First-principles data

Task: estimate the mBJ result for HgBeSi2P4 (No. 82).
Answer: orientationally averaged effective hole mass (harmonic average) 0.351 m_0

Task: estimate the DFT (PBEsol) result for LaSeF (No. 63).
Answer: mean atomic volume 26 Å3/atom

Q: What does HSE06 hybrid DFT give for ZnFr4As2 (No. 166)?
A: The mean atomic volume is 49 Å3/atom.

Task: estimate the r2SCAN meta-GGA result for Mn3PtAs (P-4m2).
Answer: mean atomic volume 20 Å3/atom

Task: estimate the LAK result for InN (F-43m) (+1% uniaxial strain along [110]) (remark: doubtful: the gap is so narrow that the bands may be crossed or inverted).
Answer: calculated direct band gap 0.141 eV
In the lab, unstrained InN (zincblende, F-43m) shows a band gap of 0.61 eV (direct).

Q: What does DFT (PBEsol) give for Al3Zr3Si2C4 (No. 164) (remark: without LO-TO splitting)?
A: The ω_max(Γ) is 656 1/cm.

Task: estimate the r2SCAN meta-GGA result for V2SiSb3 (No. 115) (on the lattice of Ti2SiSb3).
Answer: average nearest-neighbor distance ⟨dNN⟩ 2.785 angstrom and average distance from the V site to its 9 nearest neighbors 2.868 angstrom

Q: What does PET-OMat-S (machine-learned potential) give for Nb3Ta2TiN6 (No. 156)?
A: The lowest zone-center optical phonon frequency (negative if imaginary) is 70.33 1/cm.

Q: What does HSE06+BSE give for VGaO4 (No. 13) (on the lattice of GaTaO4)?
A: The lowest direct exciton binding energy is 0.325 eV and the first bright exciton energy EX is 2.579 eV.

Task: estimate the ωB97X result for Au4H4SeS3 (No. 8).
Answer: calculated direct band gap 6.617 eV

Q: What does r²SCAN+rVV10 give for InLuY2O (No. 123) (at 15 GPa)?
A: The mean atomic volume is 18 Å3/atom.

Task: estimate the rVV10 result for Sn3SeS5 (No. 146) (-2.25% uniaxial strain along [11-20]).
Answer: lowest zone-center optical phonon frequency (negative if imaginary) 63.61 1/cm